Calculated properties

Within r2SCAN+rVV10, wurtzite LiBr is found to have a shear modulus of 7 GPa and a Young's modulus of 19 GPa. In experiments on LiBr (NaCl structure, Fm-3m), the shear modulus is 15.02 GPa (polycrystal, 298 K, Voigt-Reuss-Hill average of single-crystal constants, from single-crystal elastic constants) and the Young's modulus is 37.67 GPa (polycrystal, 298 K, Voigt-Reuss-Hill average of single-crystal constants, from single-crystal elastic constants). Within r2SCAN+rVV10, Pd2SnBi [Pmmn] is found to have a shear modulus of 26 GPa and a Young's modulus of 73 GPa. Within r2SCAN+U, orthorhombic Cu2NiTeO6 [Ibca, #73] is found to have a shear modulus of 64 GPa and a Young's modulus of 171 GPa. orthorhombic V5P2N [Pbam, #55] was studied in r²SCAN, where its shear modulus equals 126 GPa and its Young's modulus equals 322 GPa. orthorhombic La2Al2Ge [Cmcm, #63] was studied in r²SCAN, where its shear modulus equals 46 GPa and its Young's modulus equals 112 GPa. Within r²SCAN, cubic Ho6Mn23 [Fm-3m, #225] is found to have a shear modulus of 62 GPa and a Young's modulus of 142 GPa. Within r²SCAN, cubic GdAg4Cd [F-43m, #216] is found to have a shear modulus of 36 GPa and a Young's modulus of 95 GPa. Sc3Ir3Ge2B [P-62m] was studied in r²SCAN, where its shear modulus equals 105 GPa and its Young's modulus equals 263 GPa. Within r²SCAN, Sc3SbSe2 [C2/c] is found to have a shear modulus of 46 GPa and a Young's modulus of 116 GPa. Within r²SCAN, orthorhombic Ba2ReO5 [Pnma, #62] is found to have a shear modulus of 43 GPa and a Young's modulus of 111 GPa. Within r2SCAN+U, α-CoV2O6 is found to have a shear modulus of 39 GPa and a Young's modulus of 96 GPa. tetragonal Ag2CdSiTe4 [I-42m, #121] was studied in r²SCAN, where its shear modulus equals 15 GPa and its Young's modulus equals 39 GPa. monoclinic AlCl3 [C2/m, #12] was studied in r2SCAN+rVV10, where its shear modulus equals 14 GPa and its Young's modulus equals 36 GPa. Sc2Rh3In [P-3m1] was studied in r²SCAN, where its shear modulus equals 73 GPa and its Young's modulus equals 191 GPa. orthorhombic Ti3CBi [Cmcm, #63] was studied in r2SCAN+rVV10, where its shear modulus equals 60 GPa and its Young's modulus equals 156 GPa. Within r2SCAN+U, orthorhombic Mg2VO3 [Immm, #71] is found to have a shear modulus of 126 GPa and a Young's modulus of 305 GPa. tetragonal Ga4GeSb2Te [I-4, #82] was studied in r2SCAN+rVV10, where its shear modulus equals 34 GPa and its Young's modulus equals 85 GPa. Within PBEsol, rhombohedral Sr2NiSi [R3m, #160] is found to have a shear modulus of 10 GPa and a Young's modulus of 27 GPa. Within r²SCAN, orthorhombic Al8GeO14 [Pmc21, #26] is found to have a shear modulus of 74 GPa and a Young's modulus of 188 GPa. Within r²SCAN, Zr5BSb3 [P63/mcm] is found to have a shear modulus of 81 GPa and a Young's modulus of 200 GPa. Within r²SCAN, monoclinic YBiO4 [P2/c, #13] is found to have a shear modulus of 43 GPa and a Young's modulus of 116 GPa. Within r²SCAN, tetragonal CaAgF4 [I4/mcm, #140] is found to have a shear modulus of 35 GPa and a Young's modulus of 92 GPa. Within r²SCAN, tetragonal W5Ge3 [I4/mcm, #140] is found to have a shear modulus of 97 GPa and a Young's modulus of 258 GPa. Within r2SCAN+rVV10, Ga8SbAs7 [F-43m] is found to have a shear modulus of 45 GPa and a Young's modulus of 112 GPa. cubic ScNi [Pm-3m, #221] was studied in r²SCAN, where its shear modulus equals 49 GPa and its Young's modulus equals 129 GPa. Within r²SCAN, cubic Mn3Co4Ge [Im-3m, #229] is found to have a shear modulus of 117 GPa and a Young's modulus of 297 GPa. Within r²SCAN, monoclinic Zr6Co2N [C2/m, #12] is found to have a shear modulus of 49 GPa and a Young's modulus of 130 GPa. Within r2SCAN+U, schafarzikite-type MnSb2O4 is found to have a shear modulus of 17 GPa and a Young's modulus of 46 GPa. Within r²SCAN, hexagonal YCu4Be [P-6m2, #187] is found to have a shear modulus of 46 GPa and a Young's modulus of 123 GPa. monoclinic Sc6Ni2N [P21/c, #14] was studied in r²SCAN, where its shear modulus equals 34 GPa and its Young's modulus equals 89 GPa. Within r2SCAN+rVV10, tetragonal AgCuAl2Te4 [I-4, #82] is found to have a shear modulus of 21 GPa and a Young's modulus of 57 GPa. 1T-SiTe2 [P-3m1, #164] was studied in r2SCAN+rVV10, where its shear modulus equals 12 GPa and its Young's modulus equals 32 GPa.